{"compound": "trigonal Se", "space_group": "P3₂21, no. 154", "system": "-2.25% axial strain along [112̄0] at fixed cross-section", "measured": "unstrained Se (P3121): band gap 1.8 eV (298 K)", "method": "LDA", "remark": "doubtful: it relaxed to a cell whose proportions differ from the given one's by over 8%", "calculated band gap Eg [eV]": 0.10}
{"compound": "As1 P1 Te3", "space_group": "C2/m, no. 12", "method": "PBE+D3(BJ)", "volume [Å^3/atom]": 26.2}